crystal; case; theory; result
5-atom Al cluster on the Cu(100) surface; most stable horizontal arrangement; r²SCAN+rVV10; "minimum Al-Al interatomic distance in the cluster 2.61 Å; d_min(Cu_surf) 2.41 Å; net spin magnetisation of the cluster by Hirshfeld partitioning 0.0 Bohr magnetons; E_adh, frozen free-cluster reference (positive = bound) 11.66 eV"
a 3-atom Al cluster on hydroxylated α-Al2O3(0001), with 15.3 bridging OH per nm²; lowest flat-lying form; r²SCAN+rVV10; "minimum Al-Al interatomic distance in the cluster 2.57 Å; d_min(O_surf) 2.02 Å; net spin magnetisation of the cluster by Hirshfeld partitioning 0.6 Bohr magnetons; E_adh, frozen free-cluster reference (positive = bound) 1.94 eV"